Computed values

Au3Ga4PtY2 (P-4m2, #115); r²SCAN; absorption cross section per unit volume of a small sphere in water from 400 to 700 nm: 22 μm²/μm³; absorption cross section per unit volume of a small sphere in water from 700 to 1350 nm: 5.6 μm²/μm³
Al2ZnZr (P4/mmm, #123); r²SCAN; absorption cross section per unit volume of a small sphere in water from 400 to 700 nm: 12 μm²/μm³; absorption cross section per unit volume of a small sphere in water from 700 to 1350 nm: 7.5 μm²/μm³
Ni3Rh2B2 (C2/m); r²SCAN; absorption cross section per unit volume of a small sphere in water from 400 to 700 nm: 18 μm²/μm³; absorption cross section per unit volume of a small sphere in water from 700 to 1350 nm: 4.1 μm²/μm³
Sc5Pd6Zn (Immm); r²SCAN; absorption cross section per unit volume of a small sphere in water from 400 to 700 nm: 30 μm²/μm³; absorption cross section per unit volume of a small sphere in water from 700 to 1350 nm: 5.3 μm²/μm³
Ba2Ga2In (C2/c, #15); r²SCAN; absorption cross section per unit volume of a small sphere in water from 400 to 700 nm: 20 μm²/μm³; absorption cross section per unit volume of a small sphere in water from 700 to 1350 nm: 5.9 μm²/μm³
AuPtSc2 (Fm-3m, #225); r²SCAN; absorption cross section per unit volume of a small sphere in water from 400 to 700 nm: 30 μm²/μm³; absorption cross section per unit volume of a small sphere in water from 700 to 1350 nm: 6.3 μm²/μm³
C2MgSnTi4 (P-6m2, #187); r²SCAN; absorption cross section per unit volume of a small sphere in water from 400 to 700 nm: 15 μm²/μm³; absorption cross section per unit volume of a small sphere in water from 700 to 1350 nm: 5.9 μm²/μm³
Ca2PdZn5 (Cmcm, #63); r²SCAN; absorption cross section per unit volume of a small sphere in water from 400 to 700 nm: 19 μm²/μm³; absorption cross section per unit volume of a small sphere in water from 700 to 1350 nm: 3.3 μm²/μm³
ThCr2Si2-type Co2P2Sr; r²SCAN; absorption cross section per unit volume of a small sphere in water from 400 to 700 nm: 25 μm²/μm³; absorption cross section per unit volume of a small sphere in water from 700 to 1350 nm: 9.8 μm²/μm³
Hf4MgRh5 (P4/mmm, #123); r²SCAN; absorption cross section per unit volume of a small sphere in water from 400 to 700 nm: 19 μm²/μm³; absorption cross section per unit volume of a small sphere in water from 700 to 1350 nm: 6.4 μm²/μm³
Ca3N8Ta3Zr (R-3m, #166); r²SCAN; absorption cross section per unit volume of a small sphere in water from 400 to 700 nm: 4.2 μm²/μm³; absorption cross section per unit volume of a small sphere in water from 700 to 1350 nm: 13 μm²/μm³
Ba3Ag2Ga4 (C2/m); r²SCAN; absorption cross section per unit volume of a small sphere in water from 400 to 700 nm: 27 μm²/μm³; absorption cross section per unit volume of a small sphere in water from 700 to 1350 nm: 6.5 μm²/μm³
MgNZr2 (R3m, #160); r²SCAN; absorption cross section per unit volume of a small sphere in water from 400 to 700 nm: 19 μm²/μm³; absorption cross section per unit volume of a small sphere in water from 700 to 1350 nm: 5.9 μm²/μm³
Y3Cu4In7 (C2/m); r²SCAN; absorption cross section per unit volume of a small sphere in water from 400 to 700 nm: 15 μm²/μm³; absorption cross section per unit volume of a small sphere in water from 700 to 1350 nm: 4.3 μm²/μm³
BiPr2 (I4/mmm, #139); r2SCAN+rVV10; absorption cross section per unit volume of a small sphere in water from 400 to 700 nm: 16 μm²/μm³; absorption cross section per unit volume of a small sphere in water from 700 to 1350 nm: 7.6 μm²/μm³
Ca2GeSi (P2_1/m, #11); r²SCAN; absorption cross section per unit volume of a small sphere in water from 400 to 700 nm: 9.4 μm²/μm³; absorption cross section per unit volume of a small sphere in water from 700 to 1350 nm: 6.6 μm²/μm³
Bi2SbSeY4 (P2/m, #10); r2SCAN+rVV10; absorption cross section per unit volume of a small sphere in water from 400 to 700 nm: 11 μm²/μm³; absorption cross section per unit volume of a small sphere in water from 700 to 1350 nm: 5.6 μm²/μm³
GeNbTe (P4/nmm, #129); r2SCAN+rVV10; absorption cross section per unit volume of a small sphere in water from 400 to 700 nm: 9.4 μm²/μm³; absorption cross section per unit volume of a small sphere in water from 700 to 1350 nm: 5.6 μm²/μm³
Co2Fe4SiSn (P-4m2, #115); r²SCAN; absorption cross section per unit volume of a small sphere in water from 400 to 700 nm: 16 μm²/μm³; absorption cross section per unit volume of a small sphere in water from 700 to 1350 nm: 6.0 μm²/μm³
AuGe4La2Rh3 (P-4m2, #115); r²SCAN; absorption cross section per unit volume of a small sphere in water from 400 to 700 nm: 22 μm²/μm³; absorption cross section per unit volume of a small sphere in water from 700 to 1350 nm: 6.8 μm²/μm³
PtScSi (P-6m2, #187); r²SCAN; absorption cross section per unit volume of a small sphere in water from 400 to 700 nm: 14 μm²/μm³; absorption cross section per unit volume of a small sphere in water from 700 to 1350 nm: 6.4 μm²/μm³
Ag4InSb (F-43m, #216); r²SCAN; absorption cross section per unit volume of a small sphere in water from 400 to 700 nm: 13 μm²/μm³; absorption cross section per unit volume of a small sphere in water from 700 to 1350 nm: 4.4 μm²/μm³
GePt3Sr (Cmcm, #63); r²SCAN; absorption cross section per unit volume of a small sphere in water from 400 to 700 nm: 17 μm²/μm³; absorption cross section per unit volume of a small sphere in water from 700 to 1350 nm: 4.1 μm²/μm³
Ta3Zr (Cmmm, #65); r²SCAN; absorption cross section per unit volume of a small sphere in water from 400 to 700 nm: 20 μm²/μm³; absorption cross section per unit volume of a small sphere in water from 700 to 1350 nm: 2.8 μm²/μm³
Nb3Ni20B6 (Fm-3m); r²SCAN; absorption cross section per unit volume of a small sphere in water from 400 to 700 nm: 12 μm²/μm³; absorption cross section per unit volume of a small sphere in water from 700 to 1350 nm: 3.5 μm²/μm³
Al3Ga2Sc (C2/c, #15); r²SCAN; absorption cross section per unit volume of a small sphere in water from 400 to 700 nm: 7.9 μm²/μm³; absorption cross section per unit volume of a small sphere in water from 700 to 1350 nm: 2.7 μm²/μm³
AuAl7 (Fm-3m); r²SCAN; absorption cross section per unit volume of a small sphere in water from 400 to 700 nm: 5.2 μm²/μm³; absorption cross section per unit volume of a small sphere in water from 700 to 1350 nm: 1.4 μm²/μm³
Ag3Ca2Cu (Fmmm, #69); r²SCAN; absorption cross section per unit volume of a small sphere in water from 400 to 700 nm: 30 μm²/μm³; absorption cross section per unit volume of a small sphere in water from 700 to 1350 nm: 8.0 μm²/μm³
C15 Laves phase BaPd2 (Fd-3m, #227); r²SCAN; absorption cross section per unit volume of a small sphere in water from 400 to 700 nm: 14 μm²/μm³; absorption cross section per unit volume of a small sphere in water from 700 to 1350 nm: 3.4 μm²/μm³
Co2TaZr (Amm2, #38); r²SCAN; absorption cross section per unit volume of a small sphere in water from 400 to 700 nm: 10 μm²/μm³; absorption cross section per unit volume of a small sphere in water from 700 to 1350 nm: 4.0 μm²/μm³
AgAl3 (R-3m); r²SCAN; absorption cross section per unit volume of a small sphere in water from 400 to 700 nm: 5.6 μm²/μm³; absorption cross section per unit volume of a small sphere in water from 700 to 1350 nm: 1.6 μm²/μm³
Cu4InSc (F-43m, #216); r²SCAN; absorption cross section per unit volume of a small sphere in water from 400 to 700 nm: 15 μm²/μm³; absorption cross section per unit volume of a small sphere in water from 700 to 1350 nm: 1.7 μm²/μm³